Calculated properties

Task: estimate the HSE06 result for Lu5Sn3O (Fmmm).
Answer: DOS near E_F (about ±0.4 eV) 0.467 states/eV per atom

Task: estimate the r2SCAN result for substitutional Ir on the Pt site (Ir_Pt) (next to 8 Pt and 4 W) in WPt6Ni (P4/mmm, tetragonal) (substituted fraction x = 1/24).
Answer: DOS near E_F (about ±0.4 eV) 0.801 states/eV per atom, spin polarization ratio near the Fermi energy -25.99 %, net spin magnetisation per cell 5.785 μB and maximum local spin moment 1.010 μB

Q: What does r2SCAN give for substitutional Mo on the Hf site (Mo_Hf) in HfPdCuGa (F-43m, cubic) (substituted fraction x = 1/8)?
A: The DOS near E_F (about ±0.4 eV) is 0.307 states/eV per atom.

Q: What does optB88-vdW give for a neutral Sc vacancy (14-fold site) in Sc3PdAg2 (P4/mmm) (24-atom cell)?
A: The DOS near E_F (about ±0.4 eV) is 0.963 states/eV per atom.